C$_{31}$H$_{41}$ClCuN$_5$O (P1) by r2SCAN+rVV10 → EFG tensor eigenvalue V$_{zz}$ for Cu 6.35 ×10²¹ V/m², EFG asymmetry parameter η at the Cu site 0.34, magnitude of e²qQ/h at the Cu site 33.8 MHz, position of the highest-frequency peak in the copper NQR spectrum 17.2 MHz, EFG tensor eigenvalue V$_{zz}$ for O -14.9 ×10²¹ V/m², EFG asymmetry parameter η at the O site 0.23
ZrSeS (Pmn2$_1$) by HSE06 → calculated VBM–CBM gap 1.22 eV [measured: ZrSeS (P-3m1): band gap = 1.46 eV (single crystal, n-type, approximate)]
Sc2Fe2In (C2/m) by r²SCAN → ρλ along the worst axis 33.0 ×10⁻¹⁶ Ω m²
6H-A NiBa$_3$Sb$_2$O$_9$ by HSE06 → calculated direct band gap 4.38 eV, calculated band gap including spin-orbit coupling 4.38 eV
SrBaP2O7 (Pnma, no. 62) by r2SCAN shifted to the HSE06 gap → refractive index n (λ → ∞) 1.61, electronic contribution to the dielectric constant 2.59, RI at 589 nm 1.62, static electronic birefringence 0.002, birefringence (λ = 589 nm) 0.002, Abbe value 76
YPb$_2$RbCl$_8$ (P2/m) by r2SCAN shifted to the HSE06 gap with spin–orbit coupling → RI at 589 nm (32° from the c axis) 1.87, index of refraction at 33° to the a-axis for a wavelength of 589 nm 1.93, b-axis refractive index at 589 nm 1.95
Sn$_3$La$_7$C$_2$ (Cmmm) by r²SCAN → ε″ (interband, 0.5 eV) 33, ε″ (interband, 0.75 eV) 25, ε″ (interband, 1 eV) 18, ε″ (interband, 1.25 eV) 16, ε″ (interband, 1.5 eV) 19, ε″ (interband, 2 eV) 19
CuTbAs$_2$ (P4/nmm) by r²SCAN → reflectivity at 450 nm 40 %, reflectivity at 550 nm 42 %, reflectivity at 633 nm 48 %, reflectivity at 650 nm 48 %
GaCoYbO$_4$ (R3m) by HSE06 → maximum absolute site-projected moment within Co spheres 2.53 μ_B, maximum absolute site-projected moment within Yb spheres 0.97 μ_B
Li3CeBi2 (P-3m1) by r²SCAN → m*$_{DOS}$ (electrons) 1.0 m0, CB effective density of states at 300 K 2.6e+19 cm⁻³, energy distance to the next-lowest conduction band with the same spin orientation 0.00 eV, hole eff. mass 0.60 m0, m$_{dh}$* 1.9 m0, N$_v$ at 300 K 6.7e+19 cm⁻³
Ga$_8$In (I4/mmm) by r²SCAN → density of electronic states at ε$_F$ 0.33 per eV per atom
MnGeO (P1) by r²SCAN → total magnetic moment per atom 0.00 μB per atom
Y3Au2 (P4/mbm) by r²SCAN → Y 4d PDOS at E$_F$ (states/eV/Y atom) 1.61, Au 5d PDOS at E$_F$ (states/eV/Au atom) 0.077
Sn$_2$CdMgP$_4$ (I-4) by r2SCAN+rVV10 → elastic constant C$_{16}$ -0.6 GPa
Sr2(O2)F2 (C2/m) by r²SCAN → elastic constant C$_{11}$ 104 GPa, elastic constant C$_{12}$ 55.6 GPa, elastic constant C$_{13}$ 47.7 GPa, elastic constant C$_{22}$ 125 GPa, elastic constant C$_{23}$ 69.1 GPa, elastic constant C$_{33}$ 133 GPa
ζ-dimanganese nitride by r²SCAN → rigidity modulus 85.9 GPa, Young's modulus 205 GPa, Poisson's ratio σ 0.19, density 6.18 g/cm^3, inverse volume compressibility 111 GPa, A$_U$ 0.04 [measured: Mn2N (phase not stated): density = 6.51 g/cm³ (X-ray)]